Computed values

## AuCNb2 (P63/mmc)
DFT (r2SCAN) results
cell volume per atom: 15.0 Å³/atom